TiI4* on Al-terminated Al3Ti(110) precovered by C2H5* at 5.7 nm⁻² (1.4 nm² surface supercell) was studied in rev-vdW-DF2, where its work function change on adsorption equals 0.31 eV and its highest harmonic wavenumber of the adsorbate equals 316 cm-1.

Within rev-vdW-DF2, Ti(CH3CH(CH3)O)4 adsorbed on Si-terminated C54-TiSi2(111) is found to have a work function change on adsorption (one adsorbate per 1.82 nm²) of -1.04 eV.